First-principles data

Formula & Case & Method & Remark & log10[uptake rate on W(110) / uptake rate on SiO$_{2}$] at 150 °C & log10[uptake rate on W(110) / uptake rate on SiO$_{2}$] at 250 °C & log10[uptake rate on W(110) / uptake rate on SiO$_{2}$] at 350 °C \\
\hline
bare W(110) versus amorphous SiO2 with 4.1 OH per nm² & initial uptake of bis(cyclopentadienyl)dimethylhafnium after the inhibitor butanal (100 Pa; a layer with a one-molecule gap in each cell wherever it stays), precursor at 10 Pa & transition-state theory on r2SCAN+rVV10 (no better than guessing on published processes) & this method missed its lab check on sticking probabilities; first steps on ideal surfaces, not a film's selectivity; one patch of a glass that a learned potential made; the slab has a lower form; this approach missed its lab check on selectivity; uptake on W(110) is rough & -2.8 & -3.3 & -3.4 \\